We ran DD-r2SCAN on the complex formed by substitutional B and substitutional Au in c-silicon (lowest-energy configuration for each charge state) and found that its minimum eigenvalue of the elastic dipole tensor P(q = +1), electron chemical potential at the VBM (positive for a defect that expands the host) is -12.3 eV, its elastic dipole P_mid (intermediate eigenvalue, positive for outward expansion of the crystal), charge +1, EF = VBM is -12.3 eV and its highest principal component of the elastic dipole tensor, P_max (charge state +1, Fermi level at the valence band maximum, positive for expansion of the host) is -2.4 eV.
When an O atom (in C11H10Co2O5; bonded to C, and to 3 Mo of the surface) of the adsorbed product of the step CCTBA → CO* + C11H10Co2O5* (CCTBA dissociates at its Co-C bond) on clean Mo(110) (adsorbed at a surface density of 0.89 × 10¹⁴ per cm²) is calculated with PBEsol ΔSCF on r2SCAN+rVV10 geometries (remark: its lab check passed, but had no case like this; the product may have lower forms), the EB(O 1s) (EF = 0, calibrated to one experimental line) is 532.09 eV.
When the complex formed by a Ti substitutional on Mg and an Al substitutional on Mg in rock-salt magnesia (charge +1, spin 1, about C2v symmetry, nucleus: O with 6 Mg at 2.10 Å, 4.71 Å from the atom with the most spin, mean of 2 alike) is calculated with r2SCAN on HSE06 geometries, the CQ(¹⁷O) is 0.14 MHz and the local spin population from Voronoi analysis is 0.001 electrons.
When RuCl4 adsorbed on Ru(0001) precovered with 9.8 O per nm² (1.02 nm² cell) is calculated with optB88-vdW//rev-vdW-DF2 (remark: the same calculation in rev-vdW-DF2 missed its lab check on clean surfaces), the adsorption energy E_ads (negative = bound) is -2.53 eV.